Calculated properties

Within rev-vdW-DF2 on r2SCAN+rVV10 geometries, the reaction Si-O + H2S → Si-SH + H-O of one molecule with one Si-O bond in Si$_2$N$_2$O in non-crystalline form (attack on Si bonded to 1 O and 3 N, cleaving one typical 1.64 Å bond to O that bridges 2 Si at 133°) (remark: the same calculation in r2SCAN+rVV10 missed its lab check on reaction energies; a learned potential made the glass; the attacked bond doesn't fully break) is found to have an overall reaction energy from the free gas molecule and guest-free glass to the product (negative if downhill) of 2.44 eV.
Within PBEsol on HSE06 geometries, the ($\mathrm{O_{i}}$ + $\mathrm{Sn_{In}}$) complex in bixbyite In$_2$O$_3$ [Ia$\bar{3}$] (charge 0, spin 1/2, on the In site with 6 O at a mean 2.19 Å, about C1 symmetry, nucleus: In with 6 O at 2.09 to 2.21 Å, 3.84 Å from the atom with the most spin) (remark: this charge is never the stable one) is found to have a ¹¹⁵In nuclear quadrupole coupling constant of 142 MHz and a net unpaired spin inside the atomic Voronoi polyhedron of 0.003 electrons.
Within PBEsol, strontium-doped Hf$_{0.5}$Zr$_{0.5}$O$_2$ in the polar Pca2_1 phase, Sr on 3.12% of cation sites with compensating V_O on 1.56% of O sites (biaxially strained (0%) (111) film, single Zr$_{16}$Hf$_{15}$SrO$_{63}$ SQS, coherent polarization reversal through the tetragonal structure) (remark: the same calculation in r2SCAN+rVV10 missed its lab check; real films switch at far lower fields) is found to have an E$_c$,int from the path's maximum slope, forward direction of 10.5 MV/cm and an intrinsic coercive field from max. dE/dP along the path, backward switching of 8.5 MV/cm.
the reaction Ru(CH3)Cp(CO)2* → Ru(CH3)(CO)2* + (Cp)* on Ru(0001) was studied in harmonic transition-state theory on rev-vdW-DF2 (remark: this method missed its lab check on barriers; a ligand is bound by another atom than usual; it probably has a faster way to split; DFT didn't follow the whole path), where its log10 of the site-normalized backward rate constant in s⁻¹ at unit coverages, 300 °C equals -3.2.
Within r²SCAN, the ($\mathrm{H_{i}}$ + $\mathrm{Cl_{S}}$) complex in 2H-WS$_2$ [P6$_3$/mmc] (2H polytype, at the measured lattice, charge -1, Cs symmetry, local vibrational mode: the 3rd highest of 5) is found to have a fraction of the mode's kinetic energy localized on the defect's H atom of 0.98 and an inclination to the c axis of the motion of the hydrogen atom in the defect of 78 °.
The Mg_Mo-C_i pair in Mo [Im$\bar{3}$m] (108-atom host supercell) was studied in r²SCAN (remark: not checked against measurements; the interaction reaches far, so further shells and periodic images may matter; only an order of magnitude, with no vibrational entropy), where its log10 of the equilibrium association constant K = [XY]/([X][Y]) in dilute solution at 100 °C (pair and free-solute concentrations per host atom) equals 4.5 and its log10 of the equilibrium association constant K = [XY]/([X][Y]) in dilute solution at 400 °C (pair and free-solute concentrations per host atom) equals 2.9.
$\mathrm{Ge_{Zn}}$ in zinc blende ZnSe (net magnetization 1 μB (q = +1), 0 μB (q = 0)) was studied in HSE06 (remark: such values missed their lab check), where its lattice relaxation energy in charge state +1, starting from the relaxed structure of charge state 0 equals 0.41 eV, its Huang–Rhys factor for lattice relaxation after the charge-state change 0 → +1, evaluated in charge state +1 equals 20, its effective mode energy in charge state +1, one-dimensional +1/0 configuration coordinate equals 19 meV, its lattice relaxation energy in charge state 0, starting from the relaxed structure of charge state +1 equals 0.45 eV, its Huang–Rhys factor for lattice relaxation after the charge-state change +1 → 0, evaluated in charge state 0 equals 22 and its effective mode energy in charge state 0, one-dimensional +1/0 configuration coordinate equals 19 meV.
Within r²SCAN, a Zn atom (with a share of the trapped electrons; neighbours O at 1.94, 2.01 and 2.16 Å; nearest metal Ga at 2.53 Å; 1.73 Å from the defect) at an O vacancy with one H 2.5 Å away (charge -1; as H on metal; the missing O was bonded to 1 Ga and 2 Zn; the metals nearest to the vacant site are Ga at 1.6 Å, Zn at 1.7 Å, Zn at 2.2 Å, Ga at 2.9 Å and Ga at 3.3 Å) in amorphous gallium zinc oxide with an atomic Ga:Zn ratio of 1:1 (remark: a learned potential made the glass; metals trap two of the electrons) is found to have a Δn$_s$ in the atomic sphere relative to the same atom without the defect of 0.08.
Cr diffusion by exchange with a vacancy in NiAl [Pm$\bar{3}$m] (replacing nickel, with a nickel-site vacancy as its partner) was studied in RPBE on r2SCAN geometries, where its m_Cr at the TS equals 2.62 Bohr magnetons.
Gd on Ta's site in Ta3N5 [Cmcm] (on the 4c site with 6 N neighbours at a mean 2.08 Å) was studied in r2SCAN with HSE06 band edges (remark: 4f levels left out), where its E(+2/+1) - E$_{VBM}$ equals 0.84 eV and its E$_{CBM}$ - E(+2/+1) equals 1.43 eV.
Within PBEsol, Bi diffusion along the coincidence interface of Cu(111) with bcc Ta(110) (14:10 surface unit cells, twist angle 10.2°, in-plane strain in Ta of 3.1% and -2.7%) (remark: the same calculation in r2SCAN missed its lab check; an idealized interface) is found to have a segregation energy from the Cu lattice interior, most stable bulk site as reference (negative = stable segregation) of -0.59 eV.
Within HISS, the Cl_O defect in amorphous InGaZnO$_4$ with a low mass density of 5.53 g cm⁻³ (O site with Ga–O = 1.85 Å, Zn–O = 1.93 Å and In–O = 2.14 Å before defect formation) (remark: a learned potential made the glass; not checked against measurements; one site in one model; one of its charges may have a lower form; the ion has left its site, so it's more like an interstitial near a neutral vacancy; includes a lasting rearrangement of the glass) is found to have an E$_{CBM}$ - E(+1/-1) of -0.16 eV.
$\mathrm{Ti_{Zr}}$ in monoclinic ZrO$_2$ (net magnetization 1 μB (q = +1), 0 μB (q = 0)) was studied in DD-r2SCAN (remark: the same atoms are lower as another defect; from an extrapolated curve; such values missed their lab check), where its lattice relaxation energy in charge state +1, starting from the relaxed structure of charge state 0 equals 1.15 eV and its Huang–Rhys factor for lattice relaxation after the charge-state change 0 → +1, evaluated in charge state +1 equals 28.
Within RPBE on rescaled r2SCAN geometries, an unsupported Ø 1.05 nm nanowire with [10$\bar{1}$0] axial orientation, made of Re [P6$_3$/mmc] (28 atoms per unit cell) (remark: not checked against measurements) is found to have a per-atom excess energy E$_{exc}$ vs. bulk (0 K) of 1.106 eV/atom and an excess energy per unit nominal surface area at 0 K of 3.10 J/m^2.
A Ga atom (bonded to 4 O; 2.31 Å from the defect) at interstitial H (charge -1; as a hydroxyl; nearest metals Ga at 2.3 Å, Zn at 2.4 Å, In at 2.9 Å, Zn at 3.1 Å and In at 3.3 Å) in amorphous In-Ga-Zn oxide (In:Ga:Zn = 2:1:2) was studied in HSE06 on r2SCAN geometries (remark: such values missed their lab check; a learned potential made the glass; the structure isn't a minimum in HSE06; metals trap two of the electrons, and in HSE06 such forms are almost never as stable as charge +1; includes a lasting rearrangement of the glass; the sign means little, as η is near 1), where its ⁷¹Ga quadrupolar coupling constant C_Q equals 7.6 MHz.
the gas-phase dissociative ionization e⁻ + Al(iPr)3 → Al(iPr)2⁺ + iPr + 2 e⁻ was studied in CCSD(T)//ωB97X-D3(BJ) (remark: not checked against measurements), where its thermodynamic threshold (T = 0 K) equals 9.03 eV.
Within DD-PBE0, Cl on O's site in amorphous In-Ga-Zn oxide (In:Ga:Zn = 1:3:2) (at an O site originally bonded to Ga at 1.85 Å, In at 2.09 Å, In at 2.09 Å) (remark: a learned potential made the glass; not checked against measurements; one site in one model) is found to have a reaction energy for filling the oxygen vacancy with ½Cl$_2$ (charge state 0 → +1, Fermi level at the CBM, negative if favorable) of -0.50 eV.
Within PBEsol ΔSCF on r2SCAN+rVV10 geometries, an F atom (bonded to Al of the surface; accepting an H bond from O) of reacted HF (split into F (on Al) and H (on O)) on bare α-Al$_2$O$_3$ (1$\bar{1}$02) substrate (areal coverage of 0.82 per square nanometer) (remark: not checked against measurements; other products may be lower) is found to have a F 1s BE shift (reference: F attached to H in HF vapor) of -4.55 eV.
the H$_3$PO$_4$-aided water scission of the Si-O bond in SiF$_3$-OH, in the aqueous phase (1 M etchant, 3 more waters treated explicitly, associative channel, distinct from the lowest-lying path found) was studied in PBE0-D3(BJ)/SMD//B3LYP-D4 (remark: this method missed its lab check; a structure keeps a stray imaginary mode), where its ΔG‡(25 °C, largest rise from reactants or any earlier minimum) equals 42.0 kJ mol⁻¹.
Within DD-RSH-CAM, Nb on Ga's site in luzonite Ga3AlAs4 [P-43m] (an ordered alloy) (remark: less sure for a partly filled d or f shell) is found to have an E(+1/0) - E$_{VBM}$ of 0.41 eV and an E$_{CBM}$ - E(+1/0) of 1.49 eV.
Within PBEsol, Co [P6$_3$/mmc] ([10$\bar{1}$1] tensile deformation with full transverse and shear relaxation) is found to have a transverse strain along [$\bar{1}$2$\bar{1}$0] at 1% tensile strain of -0.3 %, a transverse strain along [$\bar{1}$2$\bar{1}$0] at 2.5% tensile strain of -0.6 %, a transverse strain along [$\bar{1}$2$\bar{1}$0] at 5% tensile strain of -1.0 %, a transverse strain along [$\bar{1}$2$\bar{1}$0] at 6.2% tensile strain of -1.2 %, a transverse strain along [$\bar{1}$2$\bar{1}$0] at 7.5% tensile strain of -1.1 % and a transverse strain along [$\bar{1}$2$\bar{1}$0] at 8.1% tensile strain of -0.9 %.
Ar interstitial migration in Al [Fm$\bar{3}$m] (host Al pushed off its site and replaced by Ar in the relaxed initial state) was studied in RPBE + harmonic transition-state theory on rescaled r2SCAN geometries and vibrations (remark: not checked against measurements; the small cell strains the interstitial, raising its energy; the small cell strains the saddle, raising its energy; most of the impurity would be trapped at vacancies, so a measured diffusivity would be lower; reaching this path from the most stable site may cost more), where its base-10 logarithm of the diffusivity D (m²/s) at 100 °C equals -17.3, its base-10 logarithm of the diffusivity D (m²/s) at 400 °C equals -12.7, its base-10 logarithm of the diffusivity D (m²/s) at 800 °C equals -10.6, its effective activation energy of diffusivity, −k$_B$ d(ln D)/d(1/T), at 400 °C equals 0.76 eV and its common logarithm of the diffusion frequency factor D₀ in m²/s at 400 °C equals -7.1.
$\mathrm{Co_{i}}$ in Aurivillius-phase SrBi$_2$Ta$_2$O$_9$ [Cmc2$_1$] was studied in HSE06 (remark: a lower state may be missing; less sure for a partly filled d or f shell; the host's gap is unsure; this method missed its lab check), where its E(+4/+3) - E$_{VBM}$ equals 0.98 eV, its E$_{CBM}$ - E(+4/+3) equals 2.78 eV, its E(+3/+2) - E$_{VBM}$ equals 1.73 eV, its E$_{CBM}$ - E(+3/+2) equals 2.03 eV, its E(+2/+1) - E$_{VBM}$ equals 2.81 eV and its E$_{CBM}$ - E(+2/+1) equals 0.94 eV.
The ($\mathrm{V_{Ga}}$ + $\mathrm{In_{Ga}}$) complex in wurtzite GaN (q = 0, S = 3/2, approximate Cs symmetry) was studied in PBEsol on HSE06 geometries, where its total net spin on gallium atoms equals 0.02 electrons, its total net spin on indium atoms equals 0.00 electrons and its total net spin on nitrogen atoms equals 2.98 electrons.
the reaction Si3H8* → SiH3SiH2SiH2* + H* on Si-terminated PtSi(011) (axes b < a < c) precovered with 3.8 CH2CHCH2 per nm² (surface cell area 1.58 nm²) was studied in RPBE//rev-vdW-DF2 (remark: the saddle has no imaginary mode on a rigid slab; it binds differently on the clean surface), where its change in transition-state energy from the clean surface, with both energies relative to the gas equals 1.03 eV.
the reaction RhF6* → RhF5* + F* on Si-terminated MnP-type RhSi(011) (axes b < a < c) precovered with 3.8 N(CH3)2 per nm² (surface cell area 1.58 nm²) was studied in harmonic transition-state theory on rev-vdW-DF2 (remark: this method missed its lab check on clean surfaces' barriers; the layer rearranges into a higher form than its reference, and a lower one may exist; any barrier to entering the layer is left out; may be too fast, as any rise to the separated fragments isn't counted), where its log10 of the reactive uptake coefficient at 300 °C, excluding site blocking by the layer equals 0.0.
interstitial H near the Ge(110)/GeO$_2$ interface (d = 7.7 Å into Ge, interface 1, q = +1: bonded to 2 Ge, q = -1: bonded to 1 Ge, E$_F$ at VBM of Ge, referenced to H$_2$ molecules) was studied in HSE06 (remark: one site in one model; not checked against measurements), where its formation energy of the defect with charge q = +1 equals 1.26 eV and its formation energy of the defect with charge q = 0 equals 1.93 eV.
Within r²SCAN, an In atom (with a share of the trapped electrons; neighbours O at 2.05, 2.13, 2.14 and 2.35 Å; nearest metal Ga at 3.27 Å; 1.92 Å from the defect) at an O vacancy (charge 0; the missing O was bonded to 2 In and 1 Ga; nearest metals In at 1.9 Å, In at 2.1 Å, Ga at 2.2 Å, In at 3.6 Å and In at 3.6 Å) in amorphous indium gallium oxide with an atomic In:Ga ratio of 2:1 (remark: a learned potential made the glass; it may ionize in a larger cell) is found to have a Δn$_s$ in the atomic sphere relative to the same atom without the defect of 0.09.
Within HSE06, Pt interstitial migration in cubic GaAs (path: the lowest for long-range travel, charge 0) is found to have a migration energy ΔE$_m$ of 0.54 eV.
Within r2SCAN+rVV10, the reaction Ge2H6(g) → Ge2H5* + H* (dissociative adsorption) at the two atoms of the upper terrace's last dimer (bare Si and bare Si) on stepped silicon (001)-(2×1) surface, rebonded SB edge structure, all other surface sites capped by H (4.73 nm² surface cell) is found to have a ΔZPE‡ (transition state minus adsorbed state) of -0.02 eV, a zero-point energy correction to the transition-state energy relative to the separated reactants of -0.01 eV, a zero-point vibrational contribution to ΔE$_{ads}$ in the pre-reaction state of 0.00 eV and a ΔE$_{ZPE}$ of the product state, referenced to the separated reactants of 0.03 eV.
Within binary-encounter-Bethe (BEB) theory on G0W0 levels//ωB97X-D3(BJ), gaseous RhMeF (name: fluoro(methyl)rhodium) (remark: not checked against measurements) is found to have a total electron-impact ionization cross section at 10 eV of 0.131 Å², a total electron-impact ionization cross section at 12 eV of 0.739 Å², a total electron-impact ionization cross section at 15 eV of 2.01 Å², a total electron-impact ionization cross section at 20 eV of 4.46 Å², a total electron-impact ionization cross section at 30 eV of 7.70 Å² and a total electron-impact ionization cross section at 50 eV of 10.4 Å².
Within r2SCAN ΔSCF on r2SCAN+rVV10 geometries, an Al atom (in C4H10Al; bonded to 2 C, and to 2 O of the surface) of the adsorbed product of the step O-H* + AlEt3 → O-AlEt2* + C2H6 on hydroxylated hexagonal La2O3(0001), with 10.0 OH per nm² (coverage 0.83 per nm²) (remark: its lab check passed, but had no case like this; one of several forms of this termination; the surface is metastable, as it has a lower form; its calibration, in a metal, may not carry over; the product may have lower forms; a little less sure, as it converged slowly) is found to have an Al 2p3/2 binding energy (referenced to the vacuum level of the adsorbate-free surface, calibrated to one measured line) of 76.26 eV.